* hexagonal AuSn(0001) on top of cubic potassium telluride (111): r2SCAN+rVV10 with HSE06 band edges (remark: this method failed a lab check: a barrier's change between two metals on one substrate) Schottky barrier Φ$_{n}$ 0.993 eV, Schottky barrier Φ$_{p}$ 1.79 eV
* magnesium fluoride (110)–palladium(111) interface: r2SCAN+rVV10 with HSE06 band edges Schottky barrier Φ$_{n}$ 3.56 eV
* monoclinic tantalum triselenide (001) on top of cubic indium oxide (100): r2SCAN+rVV10 with HSE06 band edges (remark: this method failed a lab check: a barrier's change between two metals on one substrate) Schottky barrier Φ$_{n}$ -0.0353 eV, Schottky barrier Φ$_{p}$ 2.64 eV
* single-layer tin selenide contacted by thallium(0001): r2SCAN+rVV10 with HSE06 band edges (remark: this method failed a lab check: a barrier's change between two contacts, against spectra) Schottky barrier Φ$_{n}$ 0.441 eV, Schottky barrier Φ$_{p}$ 1.10 eV